* La2Al3Si (space group Pmm2), (010) facet, slab: large: BEEF-vdW, on RPBE's structures S adsorption energy (BEEF-vdW) -3.80 eV
* Co9Si4 (space group I4/mcm), (110) facet, slab: large: BEEF-vdW, on RPBE's structures S adsorption energy (BEEF-vdW) -2.42 eV
* ScCu3 (space group I4/mmm), (112) facet: BEEF-vdW, on RPBE's structures S adsorption energy (BEEF-vdW) -2.64 eV
* eta2-CuAl (space group C2/m), (51-1) facet, slab: large: BEEF-vdW, on RPBE's structures S adsorption energy (BEEF-vdW) -1.83 eV